DFT results

| Formula | Space group | System | Functional | Result |
|---|---|---|---|---|
| FePt<sub>2</sub>Cu | Pmmm | Ni at the Fe position, 1 out of 8 | GGA-PBEsol | electronic density of states near the Fermi level (within about 0.4 eV) 0.807 states/eV per atom; degree of spin polarisation around E<sub>F</sub> -3.88 %; net spin magnetisation per cell 3.923 Bohr magnetons; largest single-site spin moment (m<sub>max</sub>) 3.175 Bohr magnetons |
| LaPdIn<sub>4</sub>Ga<sub>2</sub> | P4/mmm | - | r2SCAN+SOC | electronic density of states near the Fermi level (within about 0.4 eV) 0.293 states/eV per atom |
| TiTaCN | R3m | neutral C vacancy, 28 atoms/cell | mTASK | electronic density of states near the Fermi level (within about 0.4 eV) 0.337 states/eV per atom |
| Ba<sub>2</sub>NiO<sub>4</sub> | Fmmm | - | GGA-PBEsol | electronic density of states near the Fermi level (within about 0.4 eV) 1.007 states/eV per atom |
| CaLaPd<sub>5</sub>P<sub>2</sub> | P4/mmm | Sr at the Ca position, 1 out of 4 | GGA-PBEsol | electronic density of states near the Fermi level (within about 0.4 eV) 0.258 states/eV per atom |
| BaPtCu | P-6m2 | La at the Ba position, 1 out of 8 | GGA-PBEsol | electronic density of states near the Fermi level (within about 0.4 eV) 0.434 states/eV per atom |
| AgGa<sub>6</sub> | P4/mmm | - | DFT-LDA | electronic density of states near the Fermi level (within about 0.4 eV) 0.363 states/eV per atom |
| CrPd<sub>3</sub> | Pm-3m | - | r2SCAN-L | electronic density of states near the Fermi level (within about 0.4 eV) 1.244 states/eV per atom; degree of spin polarisation around E<sub>F</sub> 43.49 %; largest single-site spin moment (m<sub>max</sub>) 3.068 Bohr magnetons |